cubic BAs (F-43m), Nb on B's site / HSE06 / Nb–B nearest-neighbour bond length for charge -1: 2.12 Å / off-center displacement of Nb (charge state -1): 2.03 Å / Nb–B nearest-neighbour bond length for charge -2: 2.12 Å / off-center displacement of Nb (charge state -2): 2.08 Å